With r2SCAN+rVV10, we obtain for Br$_6$CaU (space group C2/c) an electron effective mass of 26.00 m_e. Calculations on Rb2LiAlAs2 (space group Ibam, orthorhombic) with r2SCAN+rVV10 yield an electron effective mass of 0.20 m_e. Calculations on BaGaN$_3$Th (space group P2$_1$/m) with r²SCAN yield an electron effective mass of 0.36 m_e. Calculations on francisite-type BiCu$_3$IO$_8$Se$_2$ with r2SCAN+rVV10 yield an electron effective mass of 1.60 m_e. With r²SCAN, we obtain for LiBePO$_4$ (lithium beryllium phosphate) (space group R3) an electron effective mass of 0.59 m_e. Calculations on GeI$_2$NdSm (space group P3m1) with r2SCAN+rVV10 yield an electron effective mass of 0.30 m_e. With r²SCAN, we obtain for Cd$_2$CsF$_6$Rb (space group P4/mmm) an electron effective mass of 0.44 m_e. Calculations on LaY2In3Te6 (space group C2/m) with r2SCAN+rVV10 yield an electron effective mass of 0.62 m_e. Calculations on Cs$_3$PS$_7$Sn (space group P$\bar{1}$) with r2SCAN+rVV10 yield an electron effective mass of 2.00 m_e. With r2SCAN+rVV10, we obtain for C14H13AgN2O10 (space group #2) an electron effective mass of 8.20 m_e. With r2SCAN+rVV10, we obtain for As$_2$S$_4$Sr (space group Cc) an electron effective mass of 1.30 m_e. Calculations on Ba4SnP4 (space group P42/nmc) with r2SCAN+rVV10 yield an electron effective mass of 0.78 m_e. With r2SCAN+U+rVV10, we obtain for Cl$_2$CrHg (space group C2/m) an electron effective mass of 11.00 m_e. Calculations on AmBr2 (space group Pnma) with r2SCAN+rVV10 yield an electron effective mass of 0.38 m_e. With r²SCAN, we obtain for Sm2O3 (space group Ia-3) an electron effective mass of 0.55 m_e. Calculations on Ce$_3$LiNa$_2$S$_6$ (space group C2/m) with r²SCAN yield an electron effective mass of 3.10 m_e.